Calculated properties

Q: What does DFT-PBEsol give for the band of the symmetric Ga-C stretch of CH3 bonded to Ga (one mode per cell) at the reacting site after the step Hf-O-H* + GaMe3 → Hf-O-GaMe2* + CH4 (earlier: HfCl4 binds at O-H and loses Cl as HCl, then H2O replaces the grafted group's Cl with OH, releasing HCl (three times)) on α-cristobalite SiO₂(101) surface with 4.9 single silanol groups per nm² (supercell cross-section 1.6 nm²) (remark: not checked against measurements; the product may have lower forms)?
A: The infrared intensity per cell for polarization perpendicular to the surface is 3.4 km/mol.